First-principles data

At the DFT-PBEsol level, BeZnSi₂P₄ in No. 82 shows an elastic-constant Debye temperature TD of 576.8 K.